First-principles data

r²SCAN predicts that an O atom (bonded to 1 In and 3 Zn; 3.95 Å from the defect) at an O vacancy (charge 0; the missing O was bonded to 1 Ga and 2 Zn; nearest metals Zn at 1.7 Å, Ga at 1.9 Å, Zn at 2.5 Å, Zn at 3.3 Å and Ga at 3.8 Å) in amorphous InGaZnO4 with a low mass density of 5.53 g cm⁻³ (remark: such values missed their lab check; a learned potential made the glass; it may ionize in a larger cell) has a ¹⁷O NMR quadrupolar coupling parameter C_Q of 1.86 MHz and an electric field gradient asymmetry parameter of 0.62.